{"compound": "gallium bismuthide (GaBi)", "space_group": "I4/m", "system": "at the lattice parameters of InBi", "method": "r²SCAN", "avg. NN distance rNN [Å]": 3.022, "mean distance d_avg of the 9 nearest atoms from the Ga site [Å]": 3.084}
{"compound": "Lu2ZnSi2", "space_group": "Immm", "method": "AM05", "theoretical band gap [eV]": 0.00}
{"compound": "CuPt₂AgAl₄", "space_group": "Cmmm", "method": "r²SCAN", "mean atomic volume [Å³ per atom]": 14.5}
{"compound": "HfTi₃Si₄", "space_group": "Pmmm", "system": "uniaxial strain ∥ [100]: -2%", "method": "r²SCAN", "theoretical band gap [eV]": 0.00}